Computed values

AsBa$_4$ClSe$_2$ [P2/m]
functional: LDA
remark: without LO-TO splitting
highest zone-center phonon: 153 cm-1

Ru2Ni2GeSi [P4mm]
functional: r2SCAN
remark: without LO-TO splitting
highest zone-center phonon: 415 cm-1